Bi₂Ti₄O₁₁ (C2/m, #12)
functional: r2SCAN with independent particles and HSE06's gap
Abbe number: 20.7
spread of the onset of absorption between polarisations: 0.36 eV
electronic permittivity by independent particles: 5.51
limiting solar efficiency of a film 500 nm thick: 0.0 %
absorption coefficient at 589 nm: 0.00 per μm

wurtzite InP (P6₃mc, #186)
functional: DFT-HSE06
lattice thermal conductivity along a at 300 K by the Boltzmann equation in HSE06: 70.41 W/(m K)
lattice thermal conductivity along b at 300 K by the Boltzmann equation in HSE06: 70.41 W/(m K)
lattice thermal conductivity along c at 300 K by the Boltzmann equation in HSE06: 70.85 W/(m K)
free path beyond which half of the heat is carried at 300 K by the Boltzmann equation in HSE06: 691.0 nm
mean lattice thermal conductivity with one isotope of each element at 300 K by the Boltzmann equation in HSE06: 71.04 W/(m K)
share of the heat-carrying phonons' scattering that is by four-phonon collisions at 300 K by the Boltzmann equation in HSE06: 30.1 %
expt.: InP (zincblende, F-43m): thermal conductivity = 68 W/(m K) (298 K), thermal conductivity = 0.67 W/(cm K) (300 K, n-type, 7e15 to 2e17 cm-3, macrocrystalline)

Ba3Sn5 (Cmcm)
functional: PBEsol with the coupling to phonons
Sommerfeld coefficient γ: 14.66 mJ/(mol K²)

CdSnTeO₆ (P312, #149)
functional: HSEsol
remark: without LO-TO splitting
highest zone-center phonon frequency: 721 cm-1

Y2SiS (I41/amd), temperature: 300
functional: DFT-HSE06
remark: without scattering by electrons; metallic, and in good metals electrons carry most of the heat; the lattice part leaves out scattering by electrons, so may be too high
lattice thermal conductivity in its best direction at 300 K by the Boltzmann equation in HSE06: 15.89 W/(m K)
mean lattice thermal conductivity with one isotope of each element at 300 K by the Boltzmann equation in HSE06: 14.48 W/(m K)
lattice thermal conductivity along a at 300 K by the Boltzmann equation in HSE06: 15.89 W/(m K)
lattice thermal conductivity along b at 300 K by the Boltzmann equation in HSE06: 15.89 W/(m K)
lattice thermal conductivity along c at 300 K by the Boltzmann equation in HSE06: 11.47 W/(m K)

Ba₂S (P4/nmm, #129), (112)-oriented surface
functional: DFT-r2SCAN
surface energy: 0.4 J/m2

Sr2Cu(OH)6 (P21/c)
functional: HSE06, on the structure from r2SCAN+U, of the electrons alone, at long wavelengths
birefringence: 0.034
refractive index: 1.712

Al3BP4 (P-43m)
functional: DFT-r2SCAN
density: 2.47 g/cm³
energy above competing phases: 173 meV/atom
cohesive energy: 4.32 eV/atom

Ti2ON (P4/mmm)
functional: DFT-r2SCAN
formation energy: -2.3 eV/atom

PbTaSe2 (P-6m2)
functional: DFT-r2SCAN
formation energy: -0.7 eV/atom

CoZnGa₂ (P4₂/mnm, #136)
functional: DFT-r2SCAN
volume: 15 Å³/atom

RbLaS₄ (P4/nbm, #125)
functional: strained cells' stresses (r2SCAN)
longitudinal modulus, as AMSET was given it: 65 GPa

La3Ir (Pnma)
functional: DFT-r2SCAN
density: 7.94 g/cm³
energy above competing phases: -3 meV/atom
cohesive energy: 5.26 eV/atom
states at Fermi level: 0.98 per eV per atom

Li2NiO3 (C2/m)
functional: Boltzmann equation in r2SCAN+U
share of the lattice thermal conductivity that is tunnelling between modes at 300 K by the Boltzmann equation in r2SCAN+U: 4.55 %
ratio of the best direction's lattice thermal conductivity to the worst's at 300 K by the Boltzmann equation in r2SCAN+U: 1.95
lattice thermal conductivity in its worst direction at 300 K by the Boltzmann equation in r2SCAN+U: 7.98 W/(m K)
mean width of the phonons, as a share of their frequency, at 300 K by the Boltzmann equation in r2SCAN+U: 2.00 %
mean lattice thermal conductivity at 300 K by the Boltzmann equation in r2SCAN+U: 12.50 W/(m K)

La2Ni4CuSb3 (P-4m2), (001) surface, no spin
functional: DFT-r2SCAN
surface energy: 1.1 J/m2

Li₂ZnGeO₄ (Pc, #7)
functional: r2SCAN+rVV10
shear modulus: 45 GPa
Young's modulus: 116 GPa